r2SCAN+rVV10 run on isolated slab with 2 metal-atom layers built from bulk non-polar Pbcn ZrO2 in the (001) orientation, indexing cell: 5.0 × 5.6 × 5.2 Å, adsorbates: none (remark: not checked against measurements; the Pbcn crystal isn't quite a minimum; the film left that phase as it relaxed, and what it became depends on the search) finished: mean surface M–(μ_2-O) bond distance = 2.04 Å, mean Bader charge qB of μ_2-O at the surface = -1.30 e, mean surface M–(μ_3-O) bond distance = 2.07 Å, mean Bader charge qB of μ_3-O at the surface = -1.31 e
r2SCAN+rVV10 run on free-standing Hf0.5Zr0.5O2 slab (parent phase: monoclinic P21/c, orientation: (010), cation layers: 5), alternating Hf and Zr planes, bare surfaces (remark: not checked against measurements; it may have no barrier to the lower form; only metastable) finished: mean cation–O bond length for 2-coordinate O on the higher-vacuum-level side = 1.98 Å, mean net atomic charge from Bader analysis for oxygen bonded to 2 cations at the surface with the higher vacuum energy level = -1.24 e, mean cation–O bond length for 4-coordinate O on the higher-vacuum-level side = 2.23 Å, mean net atomic charge from Bader analysis for oxygen bonded to 4 cations at the surface with the higher vacuum energy level = -1.37 e
r2SCAN+rVV10 run on a free-standing (100) film of 5 cation layers cut from monoclinic (P21/c) HfO2, bare (remark: not checked against measurements) finished: average M–O_2c bond length at the lower-vacuum-level surface = 2.03 Å, mean Bader charge on O atoms coordinated by 2 cations on the lower-vacuum-level face = -1.27 e, average M–O_3c bond length at the lower-vacuum-level surface = 2.07 Å, mean Bader charge on O atoms coordinated by 3 cations on the lower-vacuum-level face = -1.29 e